First-principles data

B7NP6 (R3m) was studied in DFT (r2SCAN) (remark: doubtful), where its electron effective mass m* equals 0.37 mₑ.

ScInO<sub>3</sub> (Pmn2<sub>1</sub>, no. 31) was studied in DFT (r2SCAN), where its electron effective mass m* equals 0.37 mₑ.

Within DFT (PBEsol), bronze-phase TiO<sub>2</sub> (-0.5% uniaxial strain along [100]) is found to have an electron effective mass m* of 1.99 mₑ. As measured, unstrained TiO2 (anatase, I41/amd) has an electron mass of 1 m_e (approximate).

C10H8BrAs3O2 (P21/m) was studied in r²SCAN+rVV10, where its electron effective mass m* equals 3.21 mₑ.

Within HSE06+D3(BJ), C<sub>3</sub>H<sub>6</sub>N<sub>10</sub>O<sub>3</sub> (P1, no. 1) (at 4 GPa) (remark: doubtful) is found to have an electron effective mass m* of 4.49 mₑ.

Within r²SCAN+D3(BJ), C<sub>7</sub>H<sub>6</sub>N<sub>4</sub>Se (P-1, no. 2) (remark: doubtful) is found to have an electron effective mass m* of 4.79 mₑ.

CuAlTe<sub>2</sub> (I-42d, no. 122) (-1.6% uniaxial strain along [100]) was studied in DFT (PBEsol), where its electron effective mass m* equals 0.10 mₑ.

C<sub>8</sub>H<sub>32</sub>B<sub>6</sub>CrO<sub>2</sub> (P2<sub>1</sub>/c, no. 14) (at 1.5 GPa) was studied in hybrid DFT (HSE06) (remark: not the ground state; doubtful: the cells may be in different spin or electronic states, so their differences needn't come from the stated change), where its electron effective mass m* equals 4.50 mₑ.

Within rVV10, C6Cl4S4 (P21/c) (+1.2% uniaxial strain along [001]) is found to have an electron effective mass m* of 1.46 mₑ.

Within DFT (r2SCAN), YLuO<sub>3</sub> (Pnma, no. 62) (+1.5% biaxial strain in the (100) plane) is found to have an electron effective mass m* of 0.46 mₑ.

double perovskite Ca<sub>2</sub>LaNbO<sub>6</sub> (+0.5% uniaxial strain along [001]) was studied in DFT (r2SCAN), where its electron effective mass m* equals 1.17 mₑ.

C<sub>14</sub>H<sub>8</sub>N<sub>2</sub> (P2<sub>1</sub>, no. 4) (at 1.5 GPa) was studied in rVV10 (remark: doubtful: two programs disagree under rVV10), where its electron effective mass m* equals 2.15 mₑ.